First-principles data

optB88-vdW run on orthorhombic Pd4BiAs3 (Imm2) finished: DOS near EF (about ±0.2 eV) = 0.433 states/eV per atom
DFT-r2SCAN run on monoclinic Zr2PtGe (P21/m) finished: DOS near EF (about ±0.2 eV) = 0.687 states/eV per atom
HISS run on monoclinic Ba8Pt3Pd2(110) slab (C2/m), 22.9 Å film finished: DOS near EF (about ±0.2 eV) = 0.423 states/eV per atom
DFT (LDA) run on hexagonal Zr2MoB6(10-10) slab (P6/mmm), 18.6 Å film finished: DOS near EF (about ±0.2 eV) = 0.427 states/eV per atom